DFT results

Within HSE03, a sheet of In2STe2 (remark: doubtful: this k-mesh is coarse for a metal) is found to have a vacuum work function of 5.9 eV.